DFT results

Crystal	System	Method	Remark	Energy of mixing from BiSbI6 and BiSbBr6 as such sheets [meV/atom]
BiSbI5Br	2D form	DFT (LDA)	doubtful: it includes the strain energy of another functional's geometry	1.694